crystal	case	theory	remark	result
α-cristobalite SiO2(101) with 4.9 single silanols per nm²	surface O atom (bonded to Si, and to Hf of the adsorbate; 0.3 Å below the adsorbate-free surface's top heavy atom) beside the adsorbed product of the step O-Hf(C5H5)(NMe2)2* + HCOOH → O-Hf(C5H5)(NMe2)(O2CH)* + HNMe2 (earlier: HfCp(NMe2)3 binds at O-H and loses NMe2 as HNMe2), coverage 0.61 per nm²	r2SCAN on r2SCAN+rVV10 geometries	the product may have lower forms	net Bader charge of the oxygen atom in the ground state -1.48 e; Bader charge on core-ionised O, counting the hole's positive charge -0.84 e
non-crystalline Al2O3 carrying 7.2 OH per nm² of surface	surface O atom (bonded to Al, and to Si of the adsorbate; accepting an H bond from O; 0.4 Å below the adsorbate-free surface's top heavy atom) beside reacted SiMeCl3 (split into CH3Cl2Si (on O) and Cl (with no bond to the surface)), adsorbed at an areal density of 0.90/nm²	r2SCAN on r2SCAN+rVV10 geometries	one small patch, and a learned potential made the glass; the surface is metastable, as it has a lower form; other products may be lower	net Bader charge of the oxygen atom in the ground state -1.61 e; Bader charge on core-ionised O, counting the hole's positive charge -0.91 e
monoclinic HfO2	Ti_{i} center, q = +4	r²SCAN	-	atoms-in-molecules (AIM) charge of one oxygen atom 1.8 Å from the defect's center -1.23 e; O Bader charge averaged over 3 atoms located 1.9 Å from the center of the defect -1.27 e; atoms-in-molecules (AIM) charge of one oxygen atom 2.0 Å from the defect's center -1.29 e; atoms-in-molecules (AIM) charge of one hafnium atom 2.6 Å from the defect's center 2.54 e; atoms-in-molecules (AIM) charge of one hafnium atom 2.8 Å from the defect's center 2.60 e; atoms-in-molecules (AIM) charge of one oxygen atom 2.9 Å from the defect's center -1.36 e